Simulation summary

cation–anion codoped Pca2₁ ZrO$_{2}$ (Al on 6.25% of cation sites, F on 3.12% of anion sites), unstressed, one Zr$_{30}$Al$_{2}$O$_{62}$F$_{2}$ special quasi-random structure, single-domain, long axis labelled 1, positive 3 along the polarization relative to the fluorite parent phase by HSE06 hybrid DFT (remark: not checked against measurements) => elastic constant C44 78 GPa, elastic constant C55 60 GPa, elastic constant C66 101 GPa
tetragonal WSi$_{2}$ [#139], H atoms dispersed at random in the lattice interstices, defect-to-lattice-site ratio 12.2:100 by DFT (PBEsol) => density 9.65 g/cm³, volume change from the perfect crystal with as many sites (uncertain by 0.5 points or more) 3.3 %
Fe in place of Ti paired with a vacancy of O at the 180° domain wall on (100) in tetragonal PbTiO3, with a and b clamped to SrTiO3, charge +1, defect at (0.5, 0.5, 0.5) and (0.5, 0, 0.5) of the non-polar parent's cell, one defect per 65 Å² of wall by HSE06 on r²SCAN+rVV10 geometries (remark: not checked against measurements; uncorrected for its images' field, which can attract the wall) => binding energy to the wall (positive if they attract) 0.315 eV, size of its energy difference between the two domains 0.004 eV
gaseous Hf(C8H14NO2)2(OtBu)2 (C8H14NO2 has SMILES CC1(C)COC(C(C)(C)[O-])=N1), from the crystal with space group P21/c, 4 formula units per primitive cell by rev-vdW-DF2 => dipole moment 4.72 D, mean Hf-O bond length 2.005 Å, mean Hf-N bond length 2.384 Å
polar orthorhombic (Pca21) HfO$_{2}$ with Ca on 3.12% of the cation sites and compensating vacancies on 1.56% of the O sites, (001) film with ε$_{xx}$ = ε$_{yy}$ = -2% in the film plane, one Hf$_{31}$CaO$_{63}$ SQS supercell, homogeneous reversal via space group Pbcm, O atoms traversing the cation planes by HSE06 on r²SCAN+rVV10 geometries => calculated band gap (at the transition state) 4.82 eV
a-Ta$_{2}$O$_{5}$ (4.7 OH/nm²), reaction [C4H9O3P]H* + HfCl4 → [C4H9O3P]HfCl3* + HCl at a full inhibitor layer of butylphosphonic acid (bound by BuPO3H2 + OH* → PC4H10O3* + H2O; 4.7 per nm²), less one molecule per cell,, 1.27 nm² of surface per supercell by rev-vdW-DF2//r²SCAN+rVV10 (remark: not checked against measurements; a chelated product may be lower; one patch of a glass that a learned potential made; the reference layer relaxed to a lower form; the slab has a lower form) => reaction energy (from the separated reactants to the separated products) -0.26 eV
gaseous SiF(OMe)2⁺, singlet, cation of: fluorodimethoxosilicon by ωB97X-D3(BJ) => Si-F distance 1.544 Å, Si-O distance (center to ligand) 1.545 Å, smallest F-Si-O angle 116 degrees, largest F-Si-O angle 120 degrees, O-Si-O angle 124 degrees
B3-type Ga$_{0.75}$Sc$_{0.25}$N with Gd at 12.5% cation-site occupancy, σ = 0, single SQS configuration, Ga$_{30}$Sc$_{12}$Gd$_{6}$N$_{48}$ by HSE06 on r²SCAN+rVV10 geometries (remark: this method missed its lab check; 4f levels left out) => calculated band gap (counting any defect levels) 3.27 eV
amorphous SiOₓ with x = 1.5 (modelled as Si44O66), reaction Si-O + HF → Si-F + H-O of one molecule with one Si-O bond, at one 1.63 Å bond picked as typical, with the attacked Si bonded to 3 O and 1 Si, and the leaving O to 2 Si at an angle of 137° to the bond by PBE0-D3(BJ) on r²SCAN+rVV10 geometries (remark: the same calculation in r2SCAN+rVV10 missed its lab check on reaction energies; the glass is a bond-switching model) => reaction energy (from the free gas and the empty glass, negative if favourable) 0.50 eV
the aqueous cleavage of the Si-N bond of SiH2(NH2)-NHSiH3 (a cluster model of hydrogen-rich nitride or polysilazane) by HF with H3O⁺, 3 further explicit waters, etchant at 1 mol/L, its parts already together, associative path by ωB97M-V/SMD//B3LYP-D4 (remark: this method missed its lab check; no saddle was found, so a constrained structure stands in for it) => Gibbs energy of the first transition state relative to the separated reactants (Si-O forms, 25 °C) -10.3 kJ/mol, Gibbs energy of the fifth transition state relative to the separated reactants (Si-N breaks, 25 °C) -71.8 kJ/mol
clean RuAl(110), surface Ru atom (bonded to H, 6 Al and 4 Ru, and to C of the adsorbate; 0.1 Å above the adsorbate-free surface's top heavy atom; one of 2 alike) beside reacted GaEt3 (split into C2H5Ga (on Al and Ru) and 2 × C2H5 (on Ru)), surface coverage 1.00 nm⁻² by r²SCAN ΔSCF on r²SCAN+rVV10 geometries (remark: its lab check passed, but had no case like this; its calibration, in a metal, may not carry over; other products may be lower) => core-level Ru 3d5/2 binding energy (from the Fermi level, calibrated to one measured line) 278.74 eV
the gas-phase dissociative ionization e⁻ + CFClBr2 → CFBr2 + Cl⁺ + 2 e⁻ by B2GP-PLYP-D3(BJ)//ωB97X-D3(BJ) (remark: this method's mean absolute error is over its lab check's limit) => thermochemical threshold energy at 0 K 15.98 eV
Si, sulfur–oxygen defect pair (S$_{Si}$–O$_{i}$), charge +2, Cs symmetry, local vibrational mode: the 2nd highest of 2, mainly a stretch of Si-O by r2SCAN meta-GGA => share of the mode's kinetic energy (on a Si 1.65 Å from the defect's O) 0.45, share of the mode's kinetic energy (on a Si 1.60 Å from the defect's O) 0.42, share of the mode's kinetic energy (on the defect's O) 0.11
the reactant complex of the gas-phase protolysis Al(CH3)3 + (CH3)3CNH2 → Al((CH3)3CNH)(CH3)2 + CH4, singlet by r²SCAN-D4//ωB97X-D3(BJ) (remark: not checked against measurements) => enthalpy at 298 K relative to the separated reactants -110.9 kJ/mol
gaseous Ir(NMe2)3, name: tris(dimethylamido)iridium by ωB97M-V without VV10//ωB97X-D3(BJ) (remark: not checked against measurements) => mean static electronic polarizability 23.4 Å³
cleavage of hydrogen from surface-bound CH$_{3}$CH$_{2}$CH$_{2}$C, with CH$_{3}$CH$_{2}$CHC and H both staying adsorbed, on Mo$_{3}$Si(110) terminated by silicon by harmonic transition-state theory on optB88-vdW//rev-vdW-DF2 (remark: the same calculation in rev-vdW-DF2 missed its lab check on barriers) => log10 of the forward rate constant in s⁻¹ (200 °C) 8.3, log10 of the forward rate constant in s⁻¹ (300 °C) 9.1, log10 of the forward rate constant in s⁻¹ (400 °C) 9.6, log10 of the backward rate constant in s⁻¹ (300 °C, per site at unit coverages) 10.8